Calculated properties

crystal; space group; case; observed; method; remark; result
orthorhombic In3GaP3As; Amm2; under biaxial strain of +3% in the (001) plane, other dimensions fixed; -; r2SCAN meta-GGA; -; calculated E_gap 0.47 eV
tetragonal Li4HfS4; I-42m; -; -; HSE12s; -; lowest optical-branch frequency at the BZ center (negative for an imaginary mode) 120.9 cm⁻¹
orthorhombic ZrV3C4; Pmmm; -; -; HSE06 hybrid DFT; without LO-TO splitting; highest Γ-point phonon frequency 804 cm⁻¹
tetragonal Hf3Cu; P4/mmm; -; -; DFT (PBEsol); without LO-TO splitting; highest Γ-point phonon frequency 161 cm⁻¹
rhombohedral In2B3P4As; R3m; -; -; HSE06 hybrid DFT; -; mean atomic volume 17.0 Å³ per atom
cubic PdAl2; Fm-3m; -; -; DFT (PBEsol); -; "D(E) averaged from about 0.2 eV below to about 0.2 eV above EF 0.384 states/eV per atom; average band velocity magnitude at EF 10.60 10⁵ m/s; polycrystalline shear modulus in the Voigt-Reuss-Hill approximation 36.70 GPa; polycrystalline Young's modulus (Hill) 99.89 GPa; c11 161.9 GPa; c12 98.62 GPa"
orthorhombic WTi3CN; Amm2; -; -; DFT (PBEsol); -; lowest optical-branch frequency at the BZ center (negative for an imaginary mode) -40.02 cm⁻¹
anti-CdCl2-type Y2C; -; -; -; DFT-LDA; -; formation energy -0.33 eV per atom
cubic Fe3Al; Fm-3m; +2.4% (111) biaxial strain; unstrained Fe3Al (Fm-3m): band gap = 0 eV (metallic, no gap); HSE06 hybrid DFT; -; calculated E_gap 0.00 eV
orthorhombic MgHfZnGa; Pmmm; -; -; MACE-MPA-0 (machine-learned potential); -; lowest optical-branch frequency at the BZ center (negative for an imaginary mode) 104.7 cm⁻¹
tetragonal KNaMg2As2; P4mm; -; -; DFT-LDA; -; mean atomic volume 23.6 Å³ per atom
tetragonal CaY2InO; P4/mmm; -; -; SevenNet-0 (machine-learned potential); -; bulk modulus B0 71 GPa
rhombohedral NbAl5; R-3c; -; -; HSE06 hybrid DFT; doubtful: it includes the strain energy of another functional's geometry; formation energy -0.29 eV per atom
triclinic InCdBiBr5Cl; P1; -; -; rev-vdW-DF2; doubtful: it includes the strain energy of another functional's geometry; mixing enthalpy with respect to P312 InCdBiCl6 and P312 InCdBiBr6 0.210 meV atom⁻¹
Au2ZnSiS2Se2; C2; -; -; HSE06 hybrid DFT; -; "ρ 6.526 g/cm3; mean nearest-neighbour (NN) spacing 2.290 Å; a-axis lattice constant 13.13 Å; unit-cell parameter b 5.182 Å; c 5.651 Å; conventional-cell β 110.1 deg"
tetragonal Co2HfSi2; I4/mmm; -; -; OFR2; -; formation energy -0.75 eV per atom
Ti2GaP; R-3m; -; -; r²SCAN+SOC; -; "D(E) averaged from about 0.2 eV below to about 0.2 eV above EF 0.568 states/eV per atom; average band velocity magnitude at EF 2.361 10⁵ m/s"
rhombohedral Nb2Cr3Mo; R-3m; -; -; r2SCAN meta-GGA; -; mean atomic volume 14.6 Å³ per atom
Mo2GeSi3; Cm; -; -; r²SCAN+SOC; -; mean atomic volume 13.8 Å³ per atom
trigonal Ga3Al3P2Sb4; P3m1; uniaxial strain ε = +1.5% along [11-20]; -; DFT-LDA; -; "strain energy per atom 1.381 meV atom⁻¹; uniaxial stress (tension positive) 1.267 GPa"
monoclinic Cs3KAu2As2; Pm; -; -; r2SCAN meta-GGA; -; formation energy -0.61 eV per atom
triclinic Ti2SnS5Te; P1; -; -; r²SCAN+SOC; doubtful: it includes the strain energy of another functional's geometry; formation energy -1.02 eV per atom
orthorhombic NbAl; Cmmm; -; -; DFT-LDA; -; "D(E) averaged from about 0.2 eV below to about 0.2 eV above EF 0.473 states/eV per atom; average band velocity magnitude at EF 5.290 10⁵ m/s; unscreened plasma energy averaged over polarisation directions 5.482 eV; orientationally averaged ρλ figure of merit 11.10 10⁻¹⁶ Ω m²"
rhombohedral In2TeSe; R3m; -; -; MACE-MPA-0+D3(BJ) (machine-learned potential); without LO-TO splitting; highest Γ-point phonon frequency 202 cm⁻¹